With r²SCAN+rVV10, we obtain for a free-standing (100) film of 6 cation layers cut from monoclinic (P21/c) ZrO2 (with 2 H2O taken up on each face per 28 Å² cell) (remark: the same calculation in HSE06 missed its lab check; sensitive to the arrangement of H; the k-mesh can miss a band edge) an ionisation energy (from the bulk band edge, mean of both faces) of 6.79 eV.
With r²SCAN+rVV10, we obtain for a Pca2_1 HfO₂ (010) slab in vacuum (8 cation layers) (polar c axis, 2 O replaced with F (2 F per O) on each face of a 26 Å² surface cell) (remark: not checked against measurements; the k-mesh can miss a band edge) an ionisation energy (mean of both faces) of 7.60 eV, an electron affinity (mean of both faces) of 2.86 eV and a calculated band gap (counting any surface states) of 4.74 eV.
Calculations on a free-standing (010) film of 6 cation layers cut from monoclinic (P21/c) Hf0.5Zr0.5O2 (Hf and Zr in alternate planes, with 2 × (O added as a peroxide) on each face per 27 Å² cell) with HSE06 on r²SCAN+rVV10 geometries (remark: this method missed its lab check; the k-mesh can miss a band edge) yield an ionisation energy (from the bulk band edge, mean of both faces) of 8.96 eV.